Calculated properties

| compound | system | theory | remark | mean initial-state B 1s binding-energy shift (relative to the mean line inside the h-BN) [eV] | lowest initial-state B 1s binding-energy shift (relative to the mean line inside the h-BN) [eV] | highest initial-state B 1s binding-energy shift (relative to the mean line inside the h-BN) [eV] |
|---|---|---|---|---|---|---|
| h-BN on monolayer WSe2 | model's 84 B atoms bonded to three N in the h-BN in a stack | PBEsol on HSE06+D3(BJ) geometries | atoms' shifts narrowly missed their lab check; one small model of the interface | 0.00 | 0.00 | 0.02 |